First-principles data

rhombohedral TiVC<sub>2</sub> (R-3m, #166)
functional: PW91
calculated band gap: 0.00 eV

orthorhombic PbBr<sub>2</sub> (Cmce, #64), two-dimensional (2D) nanosheet, 1 layer thick
functional: rev-vdW-DF2
electron affinity: 4.40 eV

orthorhombic PtSi (Pnma), (010) surface, 3.6 Å film
functional: PBE
surface energy: 1.09 J/m²

tetragonal rutile SnO<sub>2</sub>, neutral vacancy on the O sublattice (VO), 24 atoms per supercell
functional: PBE0@PBE
calculated widest gap near the Fermi level: 2.475 eV
calculated gap between filled and empty levels: 2.475 eV
expt.: undoped SnO2 (P42/mnm): band gap 3.5 eV (approximate)

hexagonal La2O3 (P-3m1), (0001) surface, 12.1 Å film
functional: PBEsol
electron affinity: 1.54 eV
expt.: La2O3 (P-3m1): electron affinity 1.9 eV

rock-salt HfC (Fm-3m), Nb substituting for Hf, 12.5% Nb
functional: LDA
lattice constant a: 4.557 Å
mean distance from the doped site to its 6 nearest neighbours: 2.252 Å
change in volume per atom: -1.365 %

MnZnS<sub>2</sub>, (110) thin film, ≈7-Å-thick layer, film plane {100} in the underlying cubic frame, outermost Mn exchanged for Sn
functional: r2SCAN
work function: 3.85 eV

Nb2C (P-3m1), (11-20) surface, 4.7 Å film
functional: PBE
work function: 3.42 eV

trigonal Co<sub>2</sub>Pd (11-20) surface (P-3m1, #164), 5.3 Å thick
functional: PET-OMat-S (machine-learned potential)
surface energy: 1.87 J/m²

Ta2NbN3 (P-62c)
functional: PET-OMat-S (machine-learned potential)
elastic constant C44: 189.0 GPa

GeSb2Se2Te2 (R3m), sheet, 2 layers
functional: rev-vdW-DF2
mean distance to the nearest neighbour: 2.878 Å
height between the outermost atoms: 24.25 Å
mean spacing of the layers: 13.49 Å

monoclinic MgP<sub>2</sub>SnS<sub>6</sub> (C2, #5)
functional: LDA
electron effective mass: 0.83 electron masses